Within DFT (r2SCAN), I migration by the interstitial mechanism in HfN (Fm-3m) (at rest I takes a site of N and pushes that atom out, at the highest saddle for diffusion in three dimensions, I next to 4 N and 4 Hf, host N/Hf displaced off the lattice sites) is found to have a lower vibrational energy ħω of I perpendicular to the migration path (host atoms fixed) of 28 meV and an energy ħω of the higher of the two I modes transverse to the diffusion path (frozen lattice) of 34 meV.
Iodine at an interstitial site in NiSi (No. 62) (preferred site: substitutional I_Si with a Si_Ni antisite and an off-lattice Ni, nearest neighbours of I: 5 Ni, 3 Si) was studied in DFT (r2SCAN), where its ħω_min of the three I normal modes (frozen host) equals 18 meV, its I vibrational energy ħω (middle of three modes, frozen host lattice) equals 19 meV and its highest of the three localised-mode energies of iodine (frozen host) equals 22 meV.